{"compound": "OH-terminated α-cristobalite SiO2(101) with 4.9 single Si-OH groups per nm²", "system": "band of the C-C stretch of CH3 bonded to C (the lower in wavenumber of 2 such; one mode per cell) at the reacting site after the step O-H* + Ru(EtCp)(dmpd) → O-Ru(dmpd)* + EtCpH (dmpd = 2,4-dimethylpentadienyl), computational cell 1.6 nm² in area", "method": "DFT (PBEsol)", "remark": "not checked against measurements; the product may have lower forms", "out-of-plane IR intensity per cell [km/mol]": 0.0}